compound; case; theory; remark; result
monoclinic HfO2(-111) after fluorination to a coverage of 18.3 F/nm²; one impact of a neutral 50 eV Xe atom, normal incidence aimed 1.14 Å from F and 1.30 Å from Hf, these being 1.0 Å above and 0.5 Å below the top respectively, slab at 0 K; r²SCAN molecular dynamics; one trajectory, not a mean; "residual kinetic energy of the retained atoms when the run ends at 472 fs 11.60 eV; rise in the system's potential energy when the run ends at 472 fs 17.36 eV; dissipated energy E_diss from damping that mimics the surrounding solid (end of run, 472 fs) 18.85 eV"
adsorbate-free W(110); one impact of a neutral 50 eV Ar atom, projectile launched 75° from the normal, aimed to miss one top-layer tungsten atom by 1.83 Å and another by 1.43 Å, 0 K substrate; r²SCAN molecular dynamics; "the error in the total energy is over a tenth of the energy lost; one trajectory, not a mean"; "residual kinetic energy of the retained atoms when the run ends at 217 fs 0.33 eV; rise in the system's potential energy when the run ends at 217 fs 0.24 eV; dissipated energy E_diss from damping that mimics the surrounding solid (end of run, 217 fs) 0.11 eV"